Calculated properties

the reaction CH3CH2OH* → CH3CH2O* + H* on Ru(0001) precovered with 5.9 CH3 per nm², 1.02 nm² cell by RPBE//rev-vdW-DF2 (remark: any barrier to entering the layer is left out) -> energy of the transition state relative to the gas-phase reactant 1.13 eV
NH3* → NH2* + H* on Mo(321) precovered with 7.2 Cl/nm², lateral cell area: 1.11 nm² by optB88-vdW//rev-vdW-DF2 (remark: the same calculation in rev-vdW-DF2 missed its lab check on clean surfaces' barriers; any barrier to entering the layer is left out) -> energy of the transition state relative to the gas-phase reactant -0.11 eV
reaction Rh(C2H4)2(Cp)* → Rh(cyclo[CCHCHCHCH])(C2H4)2* + H* on Rh(100) by r²SCAN+rVV10//rev-vdW-DF2 (remark: the same calculation in rev-vdW-DF2 missed its lab check; the barrier may be far too high, as the path may not begin at the reactant's lowest pose) -> energy of the transition state relative to the gas-phase reactant -3.69 eV
the reaction Ir(C2H4)2(Cp)* → Ir(C2H4)2* + (Cp)* on Ir(111) precovered with 5.6 NH per nm², 1.61 nm² cell by r²SCAN+rVV10//rev-vdW-DF2 (remark: the same calculation in rev-vdW-DF2 missed its lab check on clean surfaces' barriers; counts from the reactant's rearranged layer; the search may have missed a lower arrangement of the layer; a lower path, on which other bonds change too, may exist; the saddle is mainly another motion than the bond's breaking) -> energy of the transition state relative to the gas-phase reactant 0.70 eV